DFT results

Formula & Space group & Functional & Remark & ΔE_f [eV/atom] & observed \\
\hline
Au2AgGe & Amm2 & r²SCAN+rVV10 & doubtful: it includes the strain energy of another functional's geometry & 0.11 & - \\
molybdenum nitride MoN & P6₃/mmc & PBEsol & - & -0.64 & MoN (phase not stated): formation enthalpy -17 kcal/mol, or -0.369 eV/atom \\
TaNbCo4 & P-6m2 & PET-OMat-S (machine-learned potential) & - & -0.18 & - \\
Y₂Ge₂Te₅ & P3̄m1 & r²SCAN+SOC & doubtful: it includes the strain energy of another functional's geometry & -0.87 & - \\
tantalum tin rhenium sulfide TaSn₂ReS₈ & P2/m & r2SCAN & doubtful: it includes the strain energy of another functional's geometry & -0.57 & - \\
CaNiC₂O₆ & R3̄ & PBE+U & - & -2.18 & - \\
InGaAlN3 & P3m1 & LDA & doubtful: it includes the strain energy of another functional's geometry & -0.78 & - \\
In₃P₂As & P3m1 & revPBE+D3(BJ) & - & -0.12 & - \\
vanadium nickel silicide VNiSi & F4̄3m & PBE & - & -0.33 & - \\
lead tin telluride PbSnTe₃ & R3m & rev-vdW-DF2 & - & -0.20 & - \\
LaAgTi2O6 & P4/mmm & MACE-MPA-0 (machine-learned potential) & - & -2.87 & - \\
Ta3Al3C5 & P63/mmc & rSCAN & doubtful: it includes the strain energy of another functional's geometry & -0.44 & - \\
Ag-Zn-Al-Sn compound AgZn₅AlSn & R3m & PET-OMat-S (machine-learned potential) & - & 0.08 & - \\
GeSc₂Te₄ & I4̄m2 & PBE & doubtful: it includes the strain energy of another functional's geometry & -0.90 & - \\
C-type Gd₂O₃ & - & PBE & - & -3.46 & formation enthalpy -1819.6 kJ/mol (298.15 K) \\
CdZnSeO & I212121 & PBE & - & -0.86 & - \\
SnAsF & P3m1 & PBE+D3(BJ) & - & -0.68 & - \\
titanium niobium vanadium nitride TiNb₄VN₆ & Pmm2 & r2SCAN & - & -1.29 & - \\
VCuI₂F & C2/m & PBEsol & - & -0.76 & - \\
zirconium tin sulfide ZrSn₃S₈ & R3̄m & PET-OMAD-S (machine-learned potential) & - & -0.68 & - \\
InAlPBi & Pmm2 & PBE & - & -0.09 & - \\
potassium gold aluminum iodide K₂AuAlI₆ & P4/mmm & PBE & - & -0.88 & - \\
InAlPSb & P4̄m2 & PBEsol+D3(BJ) & - & -0.10 & - \\
SnSiO₃ & Pm3̄m & PBEsol & - & -1.84 & - \\